First-principles data

- Mo₂RhPt (Pmm2), neutral platinum vacancy (V_Pt), periodic cell with 32 atoms: mBEEF density of states within about 0.4 eV of the Fermi level 0.697 states/eV per atom
- Ca₂MgPd₄Sb₃ (P4̄m2), strontium substituting for calcium (Sr_Ca), sublattice concentration 1/8: DFT-r2SCAN substitution energy -0.2 eV